Within LDA, the (0001) 4H-germanium surface (13.3 Å film, hydrogen-capped) is found to have an ionization energy of 3.86 eV. Within r²SCAN+D3(BJ), an atomically thin sheet of trigonal MgAl2H8 (magnesium alanate) (P-3m1) (2 layers) is found to have an ionization energy of 8.14 eV. In experiments on SiO2 (amorphous), the ionisation energy is 9.4 eV. Within PBE0@PBE, the (100) rutile-type silica surface (4.2 Å film) is found to have an ionization energy of 10.67 eV. the (100) tetragonal ZnHg4Te5 surface (I-4m2) (7.0 Å film) was studied in PBE, where its ionization energy equals 4.97 eV. An atomically thin sheet of bulk Janus 3R-MoSSe (1 layer) was studied in LDA (remark: doubtful), where its ionization energy equals 6.12 eV. the (11-20) rhombohedral CoPtOSe surface (R3m) (6.1 Å film) was studied in PBEsol, where its ionization energy equals 4.98 eV. As measured, MoTe2 (P63/mmc) has an ionisation energy of 4.9 eV ((0001) face, photoemission). An atomically thin sheet of α-molybdenum ditelluride (2 layers) was studied in HSE06@PBE, where its ionization energy equals 4.92 eV. Within revPBE+D3(BJ), the (11-20) surface of LaLuCO (R3m) (5.3 Å film) is found to have an ionization energy of 2.34 eV. Within PBE0@PBE, the (110) zinc-blende SiGe surface (7.9 Å film, hydrogen-capped) is found to have an ionization energy of 5.26 eV. An atomically thin sheet of BP (boron phosphide) was studied in revPBE+D3(BJ), where its ionization energy equals 5.05 eV. Within PBE0@PBE, a (001)-oriented surface of monoclinic AlTaO4 (aluminum tantalate) (C2/m) (6.2 Å film) is found to have an ionization energy of 8.48 eV. Within r²SCAN+rVV10, a sheet of WSeTe (R3m) (1 layer) (remark: doubtful) is found to have an ionization energy of 5.49 eV.